Simulation summary

Calculations on tetragonal Au5AgZn [P4/mmm, No. 123] with DFT (PBEsol) yield a mean density of states in a window of roughly ±0.2 eV centred on EF of 0.263 states/eV per atom, a polycrystalline shear modulus in the Voigt-Reuss-Hill approximation of 23.67 GPa, a Hill-averaged Young's modulus of 67.19 GPa, an elastic stiffness coefficient c11 of 161.5 GPa, an elastic stiffness coefficient c12 of 133.4 GPa and an elastic stiffness coefficient c13 of 130.5 GPa. Calculations on monoclinic Ni3PdAg [C2/c, No. 15] with BLYP (remark: doubtful: it includes the strain energy of another functional's geometry) yield a Pd4Ag–Ni4Ag mixing energy (Immm endmembers as reference) of 30.55 meV per atom. Calculations on rhombohedral CsCu2BiCl6 [R-3, No. 148] (at a pressure of 0.5 GPa) with DFT-LDA yield a computed band gap of 2.01 eV. With DFT-LDA, we obtain for cubic Rb2CaMgF6 [Fm-3m, No. 225] a formation energy per atom of -3.64 eV atom⁻¹. Calculations on Li2CdSnBr6 [R3] (+1.5% biaxial strain in the (10-10) plane) with MACE-MPA-0 (machine-learned potential) yield an atomic volume of 29.0 Å³ per atom. With DFT (PBEsol), we obtain for Ga2SiTe [I-42d] (-2% uniaxial strain along [001]) (remark: doubtful) a static dielectric constant of 16.8. With DFT (r2SCAN), we obtain for Au2Ga2SSe3 [C2] (remark: doubtful: this method may have relaxed the cell to another structure than the given one) an atomic volume of 24.0 Å³ per atom. With HSE12s, we obtain for Mg2ZnAs2 [P3m1] (-2.25% biaxial strain in the (0001) plane) a computed direct band gap of 1.790 eV. With DFT-LDA, we obtain for orthorhombic Sn3GeSi2 [Imm2, No. 44] a formation energy per atom of 0.12 eV atom⁻¹. With DFT (PBEsol), we obtain for orthorhombic Y2Ni2Ga [Immm, No. 71] (under biaxial strain of +0.75% in the (001) plane) a mean density of states in a window of roughly ±0.2 eV centred on EF of 0.696 states/eV per atom, a strain energy Es of 0.994 meV per atom and a mean biaxial stress (tension positive) of 1.176 GPa. Calculations on monoclinic Ag2ZnSiO4 [Pc, No. 7] (under biaxial strain of +3% in the (001) plane) with DFT (r2SCAN) yield a lowest zone-center optical phonon frequency (negative if imaginary) of 42.78 cm⁻¹. With PET-OMat-S (machine-learned potential), we obtain for 3C-AlN (-0.75% uniaxial strain parallel to [111]) an average lattice thermal conductivity at room temperature of 282.2 W/mK, a basal-plane (⊥ c) lattice thermal conductivity at room temperature of 279.6 W/mK, a κL along the c axis at room temperature of 287.2 W/mK and a direction-averaged lattice contribution to the thermal conductivity at room temperature with every element isotopically pure of 282.6 W/mK. As measured, unstrained AlN (2H, P63mc) has a thermal conductivity of 2.85 W/(cm K). As measured, unstrained AlN (phase not stated) has a thermal conductivity of 180 W/(m K) (ceramic, sintered with 8% Y2O3, yttrium aluminate second phase). With LDA+SOC, we obtain for Ti4WRu3 [P4/mmm] (on the lattice of Ti4WCo3) (remark: doubtful) a mean density of states in a window of roughly ±0.2 eV centred on EF of 0.566 states/eV per atom. Calculations on tetragonal LiCuGa2Se4 [I-4, No. 82] ([110] axis strained by +1.5%, remaining dimensions unchanged) with DFT (r2SCAN) yield an avg. NN distance rNN of 2.439 angstrom, a distance from gallium to the closest atom in its first coordination shell of 2.424 angstrom and a distance from gallium to the furthest atom in its first coordination sphere of 2.441 angstrom. With hybrid DFT (HSE06), we obtain for monoclinic Fr2Li3Cl5 [C2/m, No. 12] (remark: without LO-TO splitting) an ω_max(Γ) of 384 cm⁻¹. Calculations on cubic K2RbIrH6 [Fm-3m, No. 225] with r²SCAN+D3(BJ)-ATM yield an ω_max(Γ) of the simulation cell of 2168 cm⁻¹. With SevenNet-0 (machine-learned potential), we obtain for monoclinic BaCuAuF6 [C2, No. 5] a lowest zone-center optical phonon frequency (negative if imaginary) of 58.04 cm⁻¹. Calculations on K2RhO2F [P-3m1] with rSCAN (remark: doubtful: it includes the strain energy of another functional's geometry) yield a formation energy per atom of -1.74 eV atom⁻¹. Calculations on orthorhombic SrPtO3 [Imma, No. 74] with evGW@r²SCAN yield a computed band gap of 1.33 eV. Calculations on tetragonal PtS [P42/mmc, No. 131] with DFT (PBEsol) yield a formation energy per atom of -0.46 eV atom⁻¹. Measurements on PtS (P42/mmc) find a formation enthalpy of -83.1 kJ/mol (cooperite (B17), 298 K). With DFT (r2SCAN), we obtain for cubic TiTaNb2 [Fm-3m, No. 225] a formation energy per atom of 0.04 eV atom⁻¹. Calculations on tetragonal Cs2MgPbS4 [I-42m, No. 121] with DD-r²SCANH yield a computed direct band gap of 3.393 eV. With PBEsol+SOC, we obtain for cubic HfCo2In [Fm-3m, No. 225] a mean density of states in a window of roughly ±0.2 eV centred on EF of 0.432 states/eV per atom, a largest on-site spin moment of 0.613 μ_B and a maximum absolute local orbital moment of 0.034 μ_B. With DFT (r2SCAN), we obtain for monoclinic InAl3Ga3P4Sb3 [Cm, No. 8] (remark: without LO-TO splitting) an ω_max(Γ) of 425 cm⁻¹.